Li2BaPt (space group Pmmn)
functional: r²SCAN
imaginary part of the interband dielectric function averaged over 800–2500 nm: 34.6
mean absorption cross section per unit volume of a small sphere in water at wavelengths from 700 to 1350 nm: 6.0 μm² per μm³
mean absorption cross section per unit volume of a small sphere in water at wavelengths from 400 to 700 nm: 32.1 μm² per μm³